Calculated properties

DFT-r2SCAN predicts that orthorhombic Co2Cu3AgAl4 in Amm2, #38 has a mean atomic volume of 13.6 Å^3/atom.

DFT-HSE06 gives Se substituting for Ge (site 1 of 2) in Ge in P43212 (1 in 48) (remark: doubtful: it includes the strain energy of another functional's geometry) a substitutional energy of 1.12 eV.

DFT-PBEsol predicts that rhombohedral Sc3In2Ga2N7 in R3m, #160 has a K_0 of 205 GPa.

r²SCAN+rVV10 predicts that the (010) facet of monoclinic CoPt2Ge4 in C2/m, #12 (d_slab = 8.3 Å) has a work function of 4.65 eV.

DFT-r2SCAN predicts that the (11-20) facet of hexagonal SiSn in P6_3mc, #186 (slab thickness 6.3 Å, H-passivated) has a valence band maximum below the vacuum level of 5.20 eV.

HSE12s gives the (010) facet of monoclinic Rb5H3Cl2 in C2/m, #12 (d_slab = 6.5 Å) (remark: doubtful: it includes the strain energy of another functional's geometry) a surface energy per unit area of 0.23 J/m2.

PET-OMAD-S (machine-learned potential) predicts that tetragonal Zr2Pt2GaBi in I-42d, #122 has a mean atomic volume of 20.9 Å^3/atom.

DFT-PBEsol gives B3 ZnO a calculated widest DOS gap near the Fermi level E_F of 0.600 eV and a calculated energy gap between occupied and unoccupied states of 0.600 eV. Experiment gives it a band gap of 3.27 eV (zinc blende).

r²SCAN+rVV10 predicts that neutral Fe on the Ge site in tetragonal La2Fe2GeSi in P4mm, #99 (24-atom simulation cell) (remark: doubtful: the cells may be in different spin or electronic states, so their differences needn't come from the stated change) has a density of states within about 0.4 eV of the Fermi energy of 0.855 states/eV per atom and a total magnetization of the cell of 21.96 μ_B.

r²SCAN+rVV10 predicts that O-site Cl (site 2 of 4) in orthorhombic SrCaRu2O6 in Amm2, #38 (sublattice concentration 1/18) (remark: doubtful: it includes the strain energy of another functional's geometry) has a substitutional energy of 2.69 eV.

DFT-r2SCAN predicts that Nb4Rh4AsP3 in Pm has an average distance d_avg from P to the 9 nearest atoms of 2.550 Å and an average distance d_avg from As to the 9 nearest atoms of 2.609 Å.

HISS gives the (11-20) facet of rhombohedral CuGePS in R3m, #160 (d_slab = 3.7 Å) a calculated E_gap of 2.33 eV.

DFT-r2SCAN predicts that a nanosheet of CuAsO2 has a valence band maximum below the vacuum level of 4.54 eV.

DFT-r2SCAN predicts that a neutral S vacancy in Y6As3TeS2 in C2/m (36-atom cell, from the pure elements) has an E_f of 4.94 eV.

WC gives orthorhombic TiVRuSi2 in Pmc2_1, #26 a density of states within about 0.4 eV of the Fermi energy of 0.852 states/eV per atom.

DFT-PBEsol gives Si-site Ga (site 2 of 10) in trigonal GeSi10C in P3m1, #156 (sublattice concentration 1/40) (remark: doubtful: the moment doesn't fit the electron count, so bands are partly filled on this k-mesh) a calculated energy gap between occupied and unoccupied states of 0.000 eV.